DFT results

rev-vdW-DF2 gives SiH2Cl on Si-terminated CoSi2(111) with 1.8 preadsorbed PF3 per nm² (1.12 nm² cell) a d_min(Si–Co), adsorbate Si to surface Co of 2.34 Å, a shortest adsorbate-surface Si-Si bond length of 2.83 Å, a Si–H bond distance in the adsorbate of 1.50 Å and a Si–Cl bond distance in the adsorbate of 2.12 Å.